PBEsol on HSE06 geometries gives an O vacancy (charge 0; 4.4 Å into the amorphous SiO2 from the interface; nearest its centre are Si at 1.3 Å, Si at 1.3 Å and O at 2.0 Å) in a stack of SiO2 on (11-20)-oriented SiC (4H polytype) (remark: atoms' shifts narrowly missed their lab check; one small model of the interface) an initial-state contribution to the defect-induced Si 2p binding-energy shift of an atom 4.0 Å from the defect's center of 0.04 eV, an initial-state contribution to the defect-induced O 1s binding-energy shift of an atom 4.0 Å from the defect's center of -0.01 eV and a change in O 1s binding energy on introducing the defect (initial-state model, 2-atom average at 4.1 Å from the defect centre) of -0.04 eV.

rev-vdW-DF2 gives the cleavage of HCOOH* into CHOH* and O* on the (111) face of rhodium predosed with 2.5 Me-amd per square nanometre (1.57 nm² cell, Me-amd: N,N'-dimethylacetamidinate) (remark: this method missed its lab check on clean surfaces' barriers; the barrier may be too high, as the path starts above the reactants' lowest state) an energy barrier for the surface reaction from the adsorbed initial state of 1.06 eV and a transition-state energy relative to the separately adsorbed products of 0.86 eV.

HSE06//r2SCAN+rVV10 gives a single Hf adatom on bare GaN(10-10) (remark: the same calculation in r2SCAN+rVV10 missed its lab check on barriers; the adatom is metastable, as it's lower once it enters or rearranges the surface; it may sink or react before it hops) an adatom migration barrier for hopping in the most favorable direction of 1.408 eV.

r2SCAN+rVV10 gives a surface O atom (bonded to 3 Hf; 3.7 Å below the adsorbate-free surface's top heavy atom) beside intact adsorbed HCHO on amorphous HfO2 with 6.7 OH per nm² (coverage 0.84 per nm²) (remark: one small patch, and a learned potential made the glass; at best metastable, as a reacted form is lower; a bond of the surface opens) a shortest O–Hf bond length of 2.00 Å and a longest O–Hf bond length of 2.32 Å.